DFT results

Within revPBE, a (100) film of Ga2PAs (about 8 Å thick ({11-20} on the underlying hexagonal axes)) is found to have an electron affinity χ of 3.65 eV.
Within r2SCAN, the (111) surface of diamond-cubic Ge (space group Fd-3m) (16.6 Å film, hydrogen-capped) is found to have an electron affinity χ of 4.11 eV.
The (10-10) surface of H6MgSr2 (space group P-3m1) (thickness t = 9.4 Å) was studied in PBE0@PBE, where its electron affinity χ equals 0.75 eV.
The (11-20) surface of Al2AsSb (space group P3m1) (10.4 Å film) was studied in MS2, where its electron affinity χ equals 3.95 eV.
A (110) thin film of AlF4Li (thickness ≈ 9 Å, Cl substituted for the outermost F) was studied in PBE, where its electron affinity χ equals 2.79 eV.
Within LDA, a 2D sheet of S5Se3Sn4 (space group Pm) (2 layers thick) (remark: doubtful) is found to have an electron affinity χ of 5.53 eV.
Within PBE+D3(BJ), the (11-20) surface of As2GaIn2Sb (space group P3m1) (thickness t = 6.6 Å) is found to have an electron affinity χ of 4.39 eV.
Within r2SCAN+D3(BJ), the (010) surface of BrCdS2Sb (space group C2/m) (thickness t = 5.9 Å) is found to have an electron affinity χ of 4.67 eV.
Within r2SCAN+D4, the (11-20) surface of CdMgS2 (space group P3m1) (thickness t = 4.0 Å) is found to have an electron affinity χ of 3.32 eV.
A 2D sheet of GeS2Sn (space group Pmc21) (1 monolayer) was studied in LDA (remark: doubtful), where its electron affinity χ equals 3.19 eV.
A sheet of In2SeS (space group R3m) (1 layer) was studied in PBE+D3 (remark: doubtful), where its electron affinity χ equals 4.40 eV.
The (110) surface of tetragonal S2Si (space group I-42d) (thickness t = 5.7 Å) was studied in r2SCAN, where its electron affinity χ equals 4.39 eV.